Computed values

According to r2SCAN, tetragonal Pd2Ag2Al (space group I4/mmm) has an E_form of -0.50 eV per atom.
According to r2SCAN, dilute-limit Ge incorporation in cubic FeCo (space group Fd-3m) has a dilute heat of solution of Ge of -0.14 eV, a germanium solution energy E_sol at saturation of 0.27 eV and a V(cell with one Ge solute) − V(pristine cell) of 1.7 Å³.